First-principles data

α-cristobalite SiO2(101) surface with 4.9 single silanol groups per nm², band of the symmetric Si-C stretch of CH3 bonded to Si (one mode per cell) at the reacting site after the step O-H* + SiMe3(NMe2) → O-SiMe3* + HNMe2, simulation cell of 1.6 nm²
functional: PBEsol
remark: the product may have lower forms
mean length of the stretching bonds: 1.867 Å